Calculated properties

| compound | space group | theory | shear elastic modulus [GPa] | Young modulus [GPa] |
|---|---|---|---|---|
| Li2ZnGeO4 | Pc | DFT-r2SCAN | 45 | 116 |
| Ni7Si | Fm-3m, #225 | DFT-PBEsol | 99 | 261 |
| TlScHf2N2 | P63/mmc, #194 | DFT (LDA) | 108 | 269 |
| KGaOS | Cmcm | r2SCAN+rVV10 | 31 | 75 |